Mn4Ni [I4/m, No. 87] was studied in r²SCAN, where its density equals 6.72 g cm⁻³, its energy relative to the most stable decomposition products equals 20 meV atom⁻¹, its cohesive energy of the solid equals 3.61 eV atom⁻¹ and its density of states at the Fermi level equals 0.65 per eV per atom.